DFT results

When a B-on-N substitution in MoN in P3m1, trigonal (site fraction 1/18) is calculated with DFT (r2SCAN), the a-axis length is 2.869 angstrom, the cell length c is 2.839 angstrom, the average distance from the impurity site to the 6 nearest atoms is 2.198 angstrom and the ΔV/V (per-atom volumes) is 0.429 %.
We ran DFT (r2SCAN) on a B-on-C substitution in Au2CNV4 in P-3m1, trigonal (site fraction 1/4) and found that its a-axis length is 2.937 angstrom, its cell length c is 13.20 angstrom, its average distance from the impurity site to the 6 nearest atoms is 2.045 angstrom and its ΔV/V (per-atom volumes) is 0.430 %.
When a Sn-on-Sb substitution in Hf3Sb in P1, triclinic (site fraction 1/8) is calculated with DFT (r2SCAN), the a-axis length is 5.671 angstrom, the cell length b is 8.413 angstrom, the cell length c is 8.417 angstrom, the average distance from the impurity site to the 9 nearest atoms is 2.946 angstrom and the ΔV/V (per-atom volumes) is 0.193 %.
We ran DFT (r2SCAN) on AsBaSc in P4/nmm, tetragonal and found that its a-axis length is 4.349 angstrom and its cell length c is 10.75 angstrom.
We ran DFT (PBEsol) on a Sn-on-Ge substitution in CGeMn3 in Pm-3m, cubic (site fraction 1/7) and found that its a-axis length is 3.757 angstrom, its average distance from the impurity site to the 12 nearest atoms is 2.710 angstrom and its ΔV/V (per-atom volumes) is 1.134 %.
We ran DFT (r2SCAN) on LiSr2RuO6 in P21/c and found that its a-axis length is 5.555 angstrom, its cell length b is 5.507 angstrom and its cell length c is 9.560 angstrom.
We ran DFT (r2SCAN) on Co2B in I4/mcm and found that its a-axis length is 4.920 angstrom and its cell length c is 4.261 angstrom. Experimentally, it has a = 5.015, c = 4.22 Å (tetragonal).
We ran DFT (PBEsol) on CrP4Si4 in P1, triclinic and found that its a-axis length is 4.931 angstrom, its cell length b is 5.616 angstrom and its cell length c is 6.155 angstrom.